First-principles data

According to HSE06 on r2SCAN geometries, a Ga atom (bonded to 4 O; 3.93 Å from the defect) at interstitial H (charge -1; as a hydroxyl; nearest metals Zn at 2.5 Å, Ga at 2.5 Å, Ga at 2.6 Å, Zn at 2.9 Å and Ga at 3.1 Å) in amorphous mixed oxide of indium, gallium and zinc in the atomic proportions 1:2:1 (remark: such values missed their lab check; a learned potential made the glass; it may ionize in a larger cell; metals trap two of the electrons, and in HSE06 such forms are almost never as stable as charge +1; includes a lasting rearrangement of the glass) has a nuclear quadrupole coupling constant C_Q of ⁷¹Ga of 19.2 MHz.
At the ωB97M-V/SMD//B3LYP-D4 level, aqueous HF etching of the Hf–O bond of Hf(OH)₃-OZr(OH)₃ (cluster model of doped/mixed HfO₂) (plus 3 explicit H2O, etchant conc. 1 M, route beginning with attachment of the incoming group to the metal) (remark: this method missed its lab check; the metal has fewer neighbors than in many solids, so may react far more easily than its film; the metal may hold too few waters; ωB97M-V's barriers on metals are below measured ones; forms with a further bridge, which can be much lower, were left out) shows an effective activation Gibbs energy at 25 °C (maximum rise above the lowest preceding minimum, reactants included) of 53.0 kJ/mol and a log10 of the reaction rate per bond in 1/s from the Eyring equation at 25 °C with 1 M etchant of 3.5.
According to PBEsol ΔSCF on r2SCAN+rVV10 geometries, a C atom (bonded to 3 H and In; one of 3 alike) of intact adsorbed InMe3 on α-quartz SiO₂(10-10) with 7.6 vicinal OH/nm² (adsorbate coverage of 0.76 per nm²) (remark: its lab check passed, but had no case like this) has a C 1s binding energy (referenced to the vacuum level of the adsorbate-free surface, calibrated to one measured line) of 289.03 eV.
At the r²SCAN level, a pair made of a Ta-on-Zr substitution and a Si-on-Zr substitution in monoclinic ZrO₂ (charge +1, atom: Si with 4 O at 1.64 to 1.71 Å, part of the defect) shows a ground-state Bader charge of Si of 3.16 e.
At the HSE06 on r2SCAN geometries level, an O atom (bonded to 2 In and 2 Zn; 3.04 Å from the defect) at an O vacancy with one H 2.4 Å away (charge -1; as H on metal; the missing O was bonded to 2 In and 2 Zn; the metals nearest to the vacant site are In at 1.8 Å, Zn at 2.2 Å, In at 2.4 Å, Zn at 2.4 Å and Zn at 3.5 Å) in a-In-Zn-O (cation ratio In:Zn = 1:2) (remark: such values missed their lab check; a learned potential made the glass; it may ionize in a larger cell; metals trap two of the electrons, and in HSE06 such forms are almost never as stable as charge +1) shows a ¹⁷O quadrupolar coupling constant C_Q of 2.05 MHz.
According to r²SCAN, an O atom (bonded to 2 In and 1 Zn; 3.08 Å from the defect) at an O vacancy holding two H (charge 0; as two H on metals; the missing O was bonded to 4 In; nearest metals In at 1.7 Å, In at 2.4 Å, In at 2.4 Å, In at 2.8 Å and Zn at 3.7 Å) in a-In-Zn-O (cation ratio In:Zn = 2:1) (remark: not checked against measurements; a learned potential made the glass; includes a lasting rearrangement of the glass; with the core hole its sign may differ) has an O 1s binding energy shift without final-state effects, relative to the O average in the defect-free film of 0.38 eV and an O 1s BE shift (initial state only, same atom, defective minus pristine) of 0.34 eV.
According to r²SCAN, zinc blende AlN with Be on 12.5% of the cation sites and Zr on 12.5% of the cation sites (stress-free, one quasi-random Al36Be6Zr6N48 cell) (remark: not checked against measurements) has an energy relative to the wurtzite phase of 45.2 meV per formula unit.
At the PBEsol on HSE06 geometries level, a regular Si-Si bond with added O (charge 0; 0.9 Å into the Si from the interface; nearest its centre are O at 0.3 Å, Si at 1.6 Å and Si at 1.6 Å) in a stack of Si4O5N2 on Si(001) (remark: atoms' shifts narrowly missed their lab check; one small model of the interface) shows a mean defect-induced chemical shift of the silicon 2p binding energy (initial state, 2 atoms at 1.6 Å from the defect centre) of 0.13 eV, a defect-induced initial-state O 1s binding-energy shift for one atom 2.7 Å from the defect center (lower-valued of 2 site types at that distance) of -0.15 eV, an initial-state O 1s BE shift due to the defect for the atom with the higher of 2 distinct values 2.7 Å from its center of -0.01 eV, an initial-state Si 2p XPS shift produced by the defect at a single atomic site 3.0 Å from its center of -0.10 eV, a mean defect-induced chemical shift of the silicon 2p binding energy (initial state, 2 atoms at 3.1 Å from the defect centre) of -0.08 eV and an initial-state Si 2p XPS shift produced by the defect at a single atomic site 3.2 Å from its center of -0.04 eV.
According to rev-vdW-DF2, SiH4 adsorbed on Si-terminated C54-TiSi2(111) precovered with 1.7 C6H6 per nm² (1.82 nm² cell) (remark: a pose with a barely broken bond is lower; an adsorbed state may be short-lived) has a length of the Si–H bond in the adsorbed state of 1.49 Å.
According to RPBE on r2SCAN+rVV10 geometries, a shorted capacitor of wurtzite Al0.67Sc0.33N (0001) between Mo(110) electrodes (8 cation planes thick, ordered alloy with zigzag chains of the rarer cation, bcc Mo strained to fit the film, abrupt single-domain model, with 1/3 N removed and 1/3 O added for each outermost cation at its top interface, polarized away from the top interface) (remark: not checked against measurements) has a change in the top electron barrier on going from the stoichiometric to the off-stoichiometric interface of 0.01 eV.
According to ωB97M-V/SMD//B3LYP-D4, the second transition state in the aqueous cleavage of the Si-C bond of Si(OH)3-CH3 (a cluster model of a low-k organosilicate) by acid hydrolysis with H3O⁺ (no further explicit waters, etchant at 1 mol/L, direct path with no adduct; at this point: Si-O forms and Si-C breaks) has a bond order (Wiberg) of the Si–C linkage to the departing fragment of 0.17, an IAO-derived charge of the silicon center of 1.99 e, a net atomic charge of the leaving C from IAO population analysis of -0.67 e and a forming-bond Si–O Wiberg index of 0.05.
At the r2SCAN+rVV10//rev-vdW-DF2 level, CHCN* → CHC* + N* on Al/Cu-terminated θ-CuAl₂(101) (remark: not checked against measurements; the surface itself rearranges) shows a reaction energy relative to isolated adsorbed species, without coadsorbate interactions of -0.02 eV.
According to RPBE on r2SCAN geometries, the recoil ejection of H from the surface of initially bare Cu(111), then modified (added H: 27.3 per nm²) (kick along the outward normal to the H atom, which has 3 H-Cu bonds to the surface and is outermost, 0.66 nm² cell at 0 K) (remark: the same calculation in r2SCAN missed its lab check on differences between elements' cohesive energies) has an energy required to fully detach neutral H without re-optimisation of any atomic positions of 2.17 eV.
According to ωB97M-V//ωB97X-D3(BJ), the reactant complex of the gas-phase reaction HfCp2Cl2 + Si(NH2)4 → Hf(NH2)CpCl2 + Si(NH2)3(cyclo[CHCHCHCHCH]) (singlet; second reactant: a molecular model of an amino group; surface modeled: silicon nitride) (remark: not checked against measurements) has a ΔH(298 K) relative to separated reactants of -31.9 kJ/mol.
At the ωB97M-V/SMD//B3LYP-D4 level, Al–N bond cleavage in Al(OH)F(H₂O)-NHAl(OH)₂(H₂O) (a cluster model of AlN) by HF in aqueous solution (plus 3 explicit H2O, etchant conc. 1 M, route beginning with attachment of the incoming group to the metal) (remark: this method missed its lab check; includes the metal's uptake of water; the metal may hold too few waters; forms with a further bridge, which can be much lower, were left out) shows a reactant-complex free energy at 25 °C, referenced to the free reactants of -32.0 kJ/mol, a Gibbs energy of activation Δ‡G for TS1 measured from the isolated reactants (formation of the Al-F bond, 25 °C) of 4.6 kJ/mol, a relative Gibbs energy ΔG of the intermediate (bond uncleaved, incoming non-water group bound to the metal, 25 °C, separated reactants as zero) of -57.7 kJ/mol, a Gibbs free energy of TS2 (Al–N bond cleavage) relative to the separated reactants at 25 °C of -0.2 kJ/mol and a ΔGPC relative to isolated reactants (T = 25 °C) of -92.6 kJ/mol.
At the ωB97M-V//ωB97X-D3(BJ) level, the gas-phase abstraction Cu(P(CH3)3)Cp + OH → Cu(P(CH2)(CH3)2)Cp + H2O (remark: this method missed its lab check on transition metals' reaction enthalpies) shows a ΔH_rxn at 298 K of -68.0 kJ/mol, a ΔrG(100 °C, 1 bar) of -75.6 kJ/mol, a ΔrG(200 °C, 1 bar) of -77.8 kJ/mol, a ΔrG(300 °C, 1 bar) of -80.0 kJ/mol and a ΔrG(400 °C, 1 bar) of -82.2 kJ/mol.
According to DD-RSH-CAM, a Hf-on-Ge substitution in Ge₄SeS₃ (P-1, #2) (ordered alloy, Wyckoff position 2i, coordinated by 3 S at an average distance of 2.44 Å) (remark: a further charge may be stable) has a max. stable charge state q of 2 e and a minimum stable charge q_min of 0.00 e.
According to spin-polarized r2SCAN+rVV10 on geometries relaxed without spin, a shorted capacitor of polar (Pca21) ZrO2 (001) between Ti-ended TiN(111) electrodes (8 cation planes thick, rock-salt TiN strained to fit the film, abrupt single-domain model, polarization counted from cubic fluorite, with 1/2 O removed and 1/2 N added for each outermost cation at its top interface, at the top electrode) (remark: the same calculation in r2SCAN+rVV10 missed its lab check; a band edge is near the Fermi level in r2SCAN+rVV10, so carriers may spill into the film; electrons in the film probably pin an interface's barrier; includes any change in the interface's bonding) has a Φn(P away from electrode) − Φn(P toward electrode) of 0.76 eV.
According to LDA on r2SCAN+rVV10 geometries, a slab model of the monoclinic ZrO₂ (-111) surface (P21/c, free-standing, 6 cation layers) (clean surfaces, 1 Zn substituting for Zr and 1 O vacancy per 44 Å² cell, dopants in the subsurface (second) cation layer) (remark: not checked against measurements) has a doping energy with wurtzite ZnO as Zn reservoir and monoclinic ZrO₂ as product phase of 1.727 eV per Zn and a doping-induced change in the vacuum level difference (dopant-side surface minus opposite surface) of -0.01 eV.
At the RPBE on r2SCAN geometries level, a Nb-on-Co substitution in cobalt silicide (CoSi₂) (Fm-3m, #225) (element-rich limits at μi = μi(pure element) or where a vacancy formation energy reaches zero, other compounds neglected) (remark: not checked against measurements) shows a heat of solution of bulk niobium at the Co-rich limit of 2.53 eV and a heat of solution of bulk niobium at the Si-rich limit of 1.29 eV.
At the HSE level, amorphous indium gallium zinc oxide (In:Ga:Zn = 4:1:1 in atomic ratio) with interstitial oxygen (site hosting a peroxo group at defect charge 0, one O neighboring Zn at 2.01 Å and In at 2.21 and 2.65 Å, its partner In at 2.20 and 2.26 Å, Fermi level at the bottom of the conduction band, with respect to 1/2 O₂) (remark: a learned potential made the glass; not checked against measurements, and a related check on crystals missed; a single hole may be bound too weakly; one site in one model; includes a lasting rearrangement of the glass) shows a charged-state formation energy (q = -1) of 0.34 eV.
At the r²SCAN level, antipolar orthorhombic (Pbca) HfO2 with N on 1.56% of the anion sites and H on 1.56% of the anion sites (relaxed lattice, Hf₃₂O₆₂NH simulation cell) (remark: not checked against measurements) shows an energy referenced to the polar Pca21 structure of -14.9 meV per formula unit.
At the r2SCAN ΔSCF on r2SCAN+rVV10 geometries level, an N atom (in C11H24HfN3, which has no bond to the surface; bonded to 2 C and Hf; one of 2 alike) of reacted HfCp(NMe2)3 (turned into C11H24HfN3 (with H from the slab, with no bond to the surface)) on Ru(0001) with 1 ML of H in fcc sites (adsorbate coverage of 0.99 per nm²) (remark: not checked against measurements; other products may be lower; the hole is probably overscreened in this small cell; a charge-transfer final state, so the main line may lie higher) shows a core-level N 1s binding-energy shift (relative to N bonded to 2 C and Hf in gaseous HfCp(NMe2)3, a mean over 3 such atoms, after adding the adsorbate-free surface's work function) of 1.34 eV and a final-state (screening) part of the N 1s shift (relative to N bonded to 2 C and Hf in gaseous HfCp(NMe2)3, a mean over 3 such atoms, after adding the adsorbate-free surface's work function) of -1.42 eV.
At the HSE06-D3(BJ)//r2SCAN+rVV10 level, the reaction SiHCl3(g) → SiCl3* + H* (dissociative adsorption; SiCl3 goes to the Sn atom and H to the Ge atom) at neighbouring atoms of two dimers in one row (bare Ge and bare Sn) on clean (001) surface of germanium with 2×1 periodicity (2.56 nm² supercell) (remark: not checked against measurements) shows an adsorption energy before reaction (negative if bound) of -0.60 eV and an overall reaction energy, from the separated reactants to the product of -1.24 eV.
According to r²SCAN, an O atom (bonded to 1 In and 3 Ga; to 3 Ga without the defect; 2.70 Å from the defect) at an O vacancy holding one H (charge -1; as H on metal; the missing O was bonded to 2 In and 2 Ga; nearest metals In at 1.6 Å, In at 2.1 Å, Ga at 2.2 Å, Ga at 2.3 Å and Zn at 3.4 Å) in amorphous mixed oxide of indium, gallium and zinc in the atomic proportions 2:3:1 (remark: not checked against measurements; a learned potential made the glass; metals trap two of the electrons, and in HSE06 such forms are almost never as stable as charge +1; without the cell's charged background, about 0.2 eV higher per unit of positive charge; with the core hole its sign may differ) has an O 1s binding energy shift without final-state effects, relative to the O average in the defect-free film of 0.47 eV and an O 1s BE shift (initial state only, same atom, defective minus pristine) of -0.27 eV.
At the DD-PBE0 on HSE06 geometries level, a pair made of a Li-on-Zn substitution and a Li-on-Zn substitution in indium gallium zinc oxide (InGaZnO₄) (P2/m, #10) (Ga and Zn ordered in rows, charge -1, spin 1/2, about Cs symmetry, nucleus: In with 6 O at 2.14 to 2.26 Å, 3.06 Å from the atom with the most spin) shows a CQ(¹¹⁵In) of 220 MHz and a Voronoi spin population of the atom of -0.002 electrons.
According to harmonic transition-state theory on RPBE//rev-vdW-DF2, WOF₄(a) → WOF₃(a) + F(a) on Si-terminated t-WSi₂(112) predosed to a coverage of 7.2 H atoms/nm² (supercell area of 1.24 nm²) (remark: the barrier may be too high, as the path starts above the reactants' lowest state; the layer rearranges into a higher form than its reference, and a lower one may exist; any barrier to entering the layer is left out; may be too fast, as any rise to the separated fragments isn't counted) has a log10(sr) at 300 °C, with sr the reactive sticking coefficient without blocking by the layer of -12.8.
At the r2SCAN+rVV10//rev-vdW-DF2 level, the reaction Ti(CH3CH(CH3)O)* → TiO* + CH3CHCH3* on N/Ti-terminated TiN(100) (remark: this method puts whole depositions too far uphill) shows a reaction energy relative to isolated adsorbed species, without coadsorbate interactions of -0.68 eV.
According to r²SCAN, an α-In2Se3-type monolayer of Al2SSe2 (Se-Al-S-Al-Se from the bottom) (in a form with sixfold metals and the middle anion centred (AbCaB), on the polar form's lattice) (remark: not checked against measurements) has a relative energy with respect to the polar structure of 506.37 meV per 5-atom cell.
At the DD-PBE0 on HSE06 geometries level, a pair made of an Y-on-Hf substitution and a Sc-on-Hf substitution in baddeleyite-type HfO₂ (charge -1, spin 1/2, about C1 symmetry, nucleus: Hf with 7 O at 2.02 to 2.21 Å, 2.17 Å from the atom with the most spin) (remark: this charge is never the stable one; the isotropic part lacks core polarization) shows a ¹⁷⁷Hf isotropic hyperfine parameter a_iso of -17.2 MHz and a ¹⁷⁷Hf anisotropic hyperfine parameter b (A∥ = a + 2b) of -0.71 MHz.
At the HSE06 (partly with r2SCAN force constants) + T-matrix level, a Pt-on-In substitution in indium phosphide (InP) (net charge -1 e) (remark: not checked against measurements; the defect's scattering is probably a little low; a charged defect's resonance can depend on the cell's size; rough, as its electronic state depends on the k-points; the force constants are rough) shows a lowest phonon scattering resonance frequency (sharp or broad) from phase-shift analysis of 1.3 THz.
At the r²SCAN level, polar orthorhombic (Pca21) ZrO2 with In on 6.25% of the cation sites and compensating vacancies on 1.56% of the O sites ((111) film at 0% biaxial strain, one quasi-random Zr30In2O63 cell, uniform polarization reversal through the tetragonal structure) (remark: the same calculation in r2SCAN+rVV10 missed its lab check; real films switch at far lower fields) shows a homogeneous-switching coercive field from the path's steepest slope, forward of 7.9 MV/cm and a theoretical intrinsic coercivity from the steepest slope of the polarization-reversal path, backward of 8.5 MV/cm.